First-principles data

monoclinic Hf1 K2 Te3 (C2/m, #12) / r²SCAN+rVV10 / formation energy from the elements -1.2 eV/atom
MgHfB4 (P6/mmm), pair: Hf Mg / a learned potential, in random cells that it relaxed and DFT didn't / MLIP ordering energy (MLIP-relaxed cells, no DFT relaxation) -1 meV per atom
triclinic Al6 As11 In6 Sb1 (P1, #1) / r²SCAN+rVV10 / shear modulus G 35 GPa / elastic modulus 90 GPa
monoclinic In1 Rb1 Se4 Y2 (P2/m, #10) / r²SCAN+rVV10 / mean atomic volume 29 Å³ per atom